Compound & Functional & Interface energy E$_{int}$ [J m⁻²] \\
\hline
Yb/ZnTe(110) interface & DFT-r2SCAN & -3.64 \\
Er$_{3}$Si$_{5}$/AlAs(110) interface & DFT-r2SCAN & 0.359 \\
WSi$_{2}$/GaP(110) interface & DFT-r2SCAN & 1.72 \\
Cu/GaAs(001) interface & DFT-r2SCAN & 1.27 \\